## ordered Sn₀.₅Ge₀.₅S in Cm, +1.5% biaxial strain in (001), no Poisson relaxation
DFT (r2SCAN) results
remark: doubtful: it relaxed to a cell whose proportions differ from the given one's by over 8%
calculated band-gap energy: 0.39 eV